Calculated properties

According to HSE06, one added water molecule (whole or as two hydroxyls) in amorphous InGaZnO4 of low density (5.53 g/cm³) (remark: a learned potential made the glass; not checked against measurements, and a related check on crystals missed) has a standard deviation over sites beside voids of the energy as two hydroxyls less that as the whole molecule of 0.27 eV.
According to ωB97M-V//r2SCAN+rVV10, the reaction Si(OH)(OtBu)3 → C12H27O4Si* + H* (by O-H scission, opening one of the surface's Si-O bonds; Si(OH)(OtBu)3 = tris(tert-butoxy)(hydroxy)silane) on amorphous SiO2 with 4.1 OH per nm² (1.45 nm² cell) (remark: not checked against measurements; one patch of a glass that a learned potential made; the slab has a lower form) has a reaction energy (from the separated reactants to the adsorbed products, with the surface annealed) of -1.69 eV.
According to DD-RSH-CAM, tantalum on the germanium site in cristobalite-like germanium diselenide (space group I4̄2d) (remark: this method missed its lab check on levels) has an emission width at 300 K (electron capture at charge +1) of 0.24 eV.
According to HSE06, a complex of fluorine on the oxygen site and a vacancy on the oxygen sublattice in monoclinic hafnium oxide (space group P2₁/c) (4-fold Hf-coordinated O site (mean distance 2.20 Å) and 3-fold Hf-coordinated O site (mean distance 2.08 Å), total magnetic moment 1 μB for q = 0 and 0 μB for q = -1) (remark: such values missed their lab check) has a relaxation energy (charge 0, from the geometry of charge -1) of 0.72 eV, a Huang Rhys factor (charge 0, from the geometry of charge -1) of 19, an effective phonon energy (charge 0, along the 0/-1 configuration coordinate) of 28 meV, a relaxation energy (charge -1, from the geometry of charge 0) of 0.62 eV, a Huang Rhys factor (charge -1, from the geometry of charge 0) of 16 and an effective phonon energy (charge -1, along the 0/-1 configuration coordinate) of 27 meV.